DFT results

At the ωB97M-V//ωB97X-D3(BJ) level, gaseous Rh(acac)(C2H4)2 (name: (acetylacetonato)bis(ethylene)rhodium) (remark: not checked against measurements) shows a vertical ionization energy of 7.37 eV, an adiabatic ionization energy of 7.06 eV and an adiabatic electron affinity of 0.35 eV.

According to DFT-r2SCAN, the recoil ejection of F from the surface of Si(100)-(2×1):Cl surface (one Cl per dimer atom) after substitution of F for Cl at 6.8 sites/nm² (F recoil perpendicular to and away from the surface, outermost site, 1 F–Si surface bond, cell area 1.18 nm², 0 K) (remark: Bader's method divides the host's own bonds unreliably) has a mean Bader charge of the Si bonded to it (before the kick) of 0.82 e.

According to rev-vdW-DF2, bond scission in adsorbed MoO((CH3)3CN) yielding the adsorbates MoO and (CH3)3CN on the Mo(111) facet (remark: this method missed its lab check) has an activation barrier from the adsorbed reactant of 1.20 eV.

According to r²SCAN-D4//ωB97X-D3(BJ), the gas-phase ion-pair formation e⁻ + Ir(acac)(cod) → Ir(acac)⁻ + cod⁺ + e⁻ (acac: acetylacetonato, cod: 1,5-cyclooctadiene) (remark: not checked against measurements; a ground state's spin is unsure) has a thermochemical threshold energy at 0 K of 12.77 eV.

At the a collision-limit estimate on ωB97M-V//PBE0-D3(BJ) level, the gas-phase reaction MnBr2 → MnBr + Br (remark: not checked against measurements) shows a log10 of an upper bound on the high-pressure rate constant in s⁻¹ (200 °C) of -25.4, a log10 of an upper bound on the high-pressure rate constant in s⁻¹ (300 °C) of -18.1 and a log10 of an upper bound on the high-pressure rate constant in s⁻¹ (400 °C) of -12.9.

At the r²SCAN+rVV10//rev-vdW-DF2 level, COH* on Al-terminated RuAl(100) (remark: the same calculation in rev-vdW-DF2 missed its lab check) shows a formation energy (against CH4(g), H2O(g) and H2(g)) of 2.97 eV.

At the DFT (LDA) level, RP-phase Sr3Ti2O7 with 2 Ca_Sr per 2 f.u. (lowest arrangement found, stress-free, space group Cc, the ideal Ruddlesden-Popper cell's axes a ≤ b) (remark: not checked against measurements) shows a lattice constant a of 3.843 Å, a lattice constant b of 3.843 Å, a lattice constant c of 19.609 Å, a volume per formula unit of 144.79 Å³, a mean bond angle at the anions that join octahedra of 168.1 degrees and a largest deviation of a cell angle from 90° of 0.5 degrees.

At the rev-vdW-DF2//r²SCAN+rVV10 level, the reaction GeCl4(g) → GeCl3* + Cl* (dissociative adsorption) at two bonded surface atoms (bare Ge and bare Ge) on H-covered Ge(110) surface, apart from the reacting sites (1.36 nm² surface cell) (remark: not checked against measurements) shows an adsorption energy before reaction (negative if bound) of -0.35 eV and a reaction energy (from the separated reactants to the product) of -1.94 eV.

At the scalar-relativistic PBE0 level, a pair of neutral Y and Pt atoms in vacuum (collision treated classically, repulsive wall only, lowest state found, as a function of relative translational energy) (remark: not checked against measurements) shows a momentum-transfer cross section (at 100 eV) of 4.93 Å², a momentum-transfer cross section (at 300 eV) of 3.31 Å², a momentum-transfer cross section (at 1000 eV) of 1.95 Å² and a momentum-transfer cross section (at 3000 eV) of 1.08 Å².

At the harmonic transition-state theory on optB88-vdW//rev-vdW-DF2 level, the elementary step CCCCC* + * → CCC* + C2* on Ru(10-15) (remark: the same calculation in rev-vdW-DF2 missed its lab check on barriers) shows a log10 of the forward rate constant in s⁻¹ (200 °C) of 5.4, a log10 of the forward rate constant in s⁻¹ (300 °C) of 6.8, a log10 of the forward rate constant in s⁻¹ (400 °C) of 7.8 and a log10 of the backward rate constant in s⁻¹ (300 °C, per site at unit coverages) of -1.6.

According to DD-PBE0 on HSE06 geometries, Ge on Hf's site in HfZrO4 (space group Pc) (polar orthorhombic phase, Hf and Zr in alternate (001) planes, charge +1, spin 1/2, about C1 symmetry, nucleus: Hf with 7 O at 2.01 to 2.60 Å, 2.6 Å from the atom with the most spin) has a net spin on the atom (in its Voronoi cell) of -0.003 electrons.

According to CCSD(T)//PBE0-D3(BJ), the gas-phase reaction Al(EtCp)Cl2 → Al(cyclo[C(CH2)CHCHCHCH])Cl2 + CH3 (remark: not checked against measurements) has a reaction enthalpy at 298 K of 332.9 kJ/mol.